Computed values

Q: What does r²SCAN+rVV10 give for AlN(0001) with 75% of the surface Al atoms terminated by NH2 and 25% by NH3, after adsorption of 1.0 HF/nm² (1.00 nm² supercell) (remark: from a provisional projection; the polar slab has an unscreened field)?
A: The average H–N ICOHP of added H bonded to 1 N is -9.03 eV and the ICOBI bond index of the H–N bonds, averaged over added H with N coordination number 1 is 0.81.